Computed values

Q: What does PBEsol give for Sn2CuIn (space group P4/mmm, tetragonal) (fixed Ag2CuIn cell)?
A: The density of states within about 0.2 eV of the Fermi level is 0.373 states/eV per atom, the Drude plasma energy (mean over directions) is 11.07 eV, the Drude plasma energy (in the basal plane) is 11.24 eV, the Drude plasma energy (along c) is 10.72 eV, the resistivity times mean free path, ρλ (mean over directions) is 6.127 10⁻¹⁶ Ω m² and the resistivity times mean free path, ρλ (in the basal plane) is 5.984 10⁻¹⁶ Ω m².

Q: What does r2SCAN+SOC give for NiCu3Ag2 (space group P-3m1, trigonal) (+1% strain applied along the [0001] axis)?
A: The density of states within about 0.2 eV of the Fermi level is 0.450 states/eV per atom, the energy relative to the unstrained cell is 0.826 meV/atom and the uniaxial stress, positive in tension is 1.650 GPa.